First-principles data

aqueous cleavage of the Ge-H bond of GeH(GeH3)2-H (a cluster model of germanium) by water (helped by HF), 3 extra explicit H2O, [etchant] = 1 M, direct route, no adduct by r²SCAN-D4/SMD//B3LYP-D4 (remark: this method missed its lab check; the change with temperature is unreliable; ωB97M-V's barriers for Ge and SiGe are far above those from measured etch rates) -> log10 of the Eyring rate per bond in s⁻¹ (80 °C, 1 mol/L of etchant) -9.7
CH2 adsorbed on Si(111), with one H on each top Si atom, coverage 0.87 per nm², reacted: CH3 (with H from the surface, on Si) by r²SCAN+rVV10 -> net Bader charge on the adsorbate's original atoms -0.69 e, vacuum level shift on adsorption -0.16 eV, magnitude of the adsorbate's Hirshfeld spin moment 0.00 μB
a-InGaZnO4 (cooling rate 3 K/ps), O atom (bonded to 3 In and 1 Zn at 2.07 to 2.25 Å), pristine structure from quench run 3 by HSE06 on r²SCAN geometries (remark: such values missed their lab check; a learned potential made the glass) -> quadrupole coupling C_Q of ¹⁷O -1.94 MHz
gaseous SiCl3(NHMe2), name: trichloro(dimethylamine)silicon by ωB97M-V//ωB97X-D3(BJ) (remark: not checked against measurements) -> adiabatic electron affinity (the anion is in loosely held pieces) 2.75 eV
tantalum nitride (TaN) (#187), substrate-free layer, 1.27 nm thick, parallel to the (10-10) plane, [1-210] transport at 300 K, 10 atomic planes, top and bottom surfaces differ, upper one terminated by Ta by RPBE on rescaled r²SCAN geometries (remark: not checked against measurements; a slightly lower magnetic state may exist) -> ballistic conductance per width (Fermi level shifted by -0.2 eV) 8.99 G₀/nm, ballistic conductance per width (Fermi level shifted by -0.1 eV) 8.67 G₀/nm, ballistic conductance per width (Fermi level shifted by +0.1 eV) 8.13 G₀/nm, ballistic conductance per width (Fermi level shifted by +0.2 eV) 7.20 G₀/nm
CCCCO(a) → CCC(a) + CO(a) on the molybdenum (110) surface by r²SCAN+rVV10//rev-vdW-DF2 (remark: not checked against measurements) -> reaction energy (each species adsorbed separately) -0.50 eV
Li-Au-Ga compound Li2AuGa (#216), (001) single crystal, transport along [110], fully diffuse surface scattering (p = 0) by r²SCAN + a Boltzmann size-effect model (remark: not checked against measurements; its bulk resistivity comes from a calculation that missed its lab check) -> square-wire resistivity at 295 K (5 nm wide) 26.4 μΩ cm, square-wire resistivity at 295 K (10 nm wide) 17.1 μΩ cm, square-wire resistivity at 295 K (20 nm wide) 12.6 μΩ cm
otherwise H-terminated Ge(001)-(2×1), reaction SiH2Cl2(g) → SiH2Cl* + Cl* (dissociative adsorption; SiH2Cl goes to the Ge atom and Cl to the Si atom) at the two atoms of one dimer (bare Ge and bare Si), periodic surface cell, 2.56 nm² by r²SCAN+rVV10 -> length of the new Si-Ge bond in the product 2.38 Å, length of the new Cl-Si bond in the product 2.08 Å